r2SCAN+rVV10 gives a (121)-oriented olivine-type Ca₂SnS₄ surface (outermost layer S, subsurface 2 S, from the bulk band edges) an EA of 3.7 eV.
r2SCAN+rVV10 predicts that CrTc₂O₈ (C2/m, #12) has an exfoliation energy of 25.1 meV/Å^2, an exfoliation energy E_exf of 60 meV/atom, a N(E_F) of the monolayer of 0.17 per eV per atom, a single-layer work function Φ of 5.70 eV and a monolayer thickness excluding van der Waals radii of 6.50 angstrom.
r2SCAN meta-GGA gives a (010)-oriented triclinic SmBO₃ surface (outermost layer O, subsurface O and SmB) (remark: 4f levels left out) an occupied surface-state energy referenced to the valence band top of 0.52 eV and a scalar surface stress ½ Tr f (positive if tensile) of 1.4 N/m.
r2SCAN meta-GGA predicts that a random alloy of Gd0.5Y0.5VO4 (I41/amd) has a formation energy of -3.3 eV/atom.
r2SCAN meta-GGA predicts that Ag₃F₅ (C2/m, #12) has a volume of 15 Å^3/atom.
r2SCAN meta-GGA predicts that a (010)-oriented LiLa₄CuO₈ surface (Cmmm, #65) (outermost layer O, subsurface O and 2 La) has an E_surf of 1.1 J/m^2.
r2SCAN+rVV10 gives a (0001)-oriented TaS₂ surface (R3̄m, #166) (outermost layer S, subsurface Ta) an E_surf of 0.2 J/m^2.
r2SCAN with HSE06 band edges predicts that a vacant cadmium site (Va_Cd) in wurtz-stannite Ag₂CdSiS₄ (in the growth that favours it most) (remark: further charges may be stable) has an E_form (E_F at midgap) of 0.54 eV.
r2SCAN+rVV10 with HSE06 band edges gives nitrogen replacing selenium (N_Se) in MgCdTeSe (R3m, #160) (in the growth that favours it most) a defect formation energy at the valence band maximum (q = 0) of 2.38 eV and a defect formation energy at the valence band maximum (q = -1) of 2.49 eV.
r2SCAN+rVV10 with HSE06 band edges predicts that an arsenic antisite on the indium site (As_In) in In₄As₃P (Pmm2, #25) (site 1a at 0 0 0, in the growth that favours it most) (remark: further charges may be stable) has a defect formation energy at the valence band maximum (q = +2) of 0.59 eV and a defect formation energy at the valence band maximum (q = +1) of 0.93 eV.
r2SCAN+U gives a (100)-oriented rutile NiF₂ surface (outermost layer F, subsurface Ni) a magnetization integrated within the sphere around each topmost Ni atom of 1.72 μB.
HSE06 hybrid DFT gives a (001)-oriented Gd₂Si₂O₇ surface (P2₁/c, #14) (outermost layer O, subsurface O and GdO₂, from the bulk band edges) an EA of 1.2 eV.
r2SCAN meta-GGA gives CuIrO₄ (Cmmm, #65) a D(E_F) with spin-orbit interaction of 0.40 per eV per atom and an E_coh (SOC) of 4.37 eV/atom.
HSE06 hybrid DFT gives a (010)-oriented Sr₂AgAuO₄ surface (C2/m, #12) (outermost layer AgAuO₂, subsurface O, from the bulk band edges) an ionization potential of 6.6 eV.
r2SCAN meta-GGA gives a (001)-oriented Ba₂IrPtIn₄ surface (Amm2, #38) (outermost layer half a layer of Ba, subsurface Ba, 2 In and Ir) a work function Φ of 2.0 eV.
r2SCAN with HSE06 band edges gives interstitial Te in Bi2TeO6 (P21/c) (remark: further charges may be stable) an unpaired-spin count for q = +4 of 0.00, an unpaired-spin count for q = +2 of 0.00, an unpaired-spin count for q = +1 of 1, an unpaired-spin count for q = 0 of 0.00 and an unpaired-spin count for q = -2 of 0.00.
r2SCAN meta-GGA gives In on Ga's site next to interstitial H in wurtzite GaN (P63mc) a metastable E(-/0) - E_VBM of 1.59 eV.
DD-RSH-CAM predicts that carbon replacing arsenic (C_As) in BeCdSn₂As₄ (I4̄, #82) has an E(-/0) - E_VBM of 0.02 eV and an E_CBM - E(-/0) of 0.84 eV.
r2SCAN meta-GGA gives Si as a dilute alloying solute in Mo₂Ga₂C (P6₃/mmc, #194) (remark: it replaces Ga) an E_sol at the solubility limit of 0.58 eV and a volume difference relative to the pure host of -4.7 Å³ per solute atom.
r2SCAN+rVV10 with HSE06 band edges gives fluorine replacing tellurium (F_Te) in Cd₃ZnTe₄ (I4̄2m, #121) (in the growth that favours it most) an E_form (E_F at midgap) of 1.56 eV.
r2SCAN meta-GGA gives a neutral vacant oxygen site (Va_O) in KTaP₂O₆(P₂O₇) (P2₁2₁2₁, #19) (site 4a at 0.15 0.94 0.09, O-rich) a defect formation energy without geometry optimisation of 3.87 eV and a ΔM_tot of 0.0 μB.
HSE06 hybrid DFT predicts that interstitial hydrogen (Hᵢ) in Mg₂VN₃ (Cmc2₁, #36) has an E(0/+) - E_VBM of 2.14 eV and an E_CBM - E(0/+) of 0.91 eV.
r2SCAN with HSE06 band edges gives indium replacing zinc (In_Zn) in ZnAlAsS (R3m, #160) an unpaired-spin count for q = +1 of 0.00, an unpaired-spin count for q = 0 of 1 and an unpaired-spin count for q = -1 of 0.00.
r2SCAN meta-GGA predicts that a neutral Si vacancy in SrMgSi (Pnma) (Si-rich) has a defect formation energy without geometry optimisation of 2.66 eV and a ΔM_tot of 1.8 μB.